- a free-standing (001) film of 8 cation layers cut from monoclinic (P21/c) Hf0.5Zr0.5O2, Hf and Zr in alternate planes, with 2 × (O replaced by 2 F) on each face per 27 Å² cell: r2SCAN+rVV10 (remark: not checked against measurements) mean nearest-neighbor cation–anion distance in cation layer 7 from the face with higher E<sub>vac</sub> 2.137 Å, mean nearest-neighbor cation–anion distance in cation layer 8 from the face with higher E<sub>vac</sub> 2.084 Å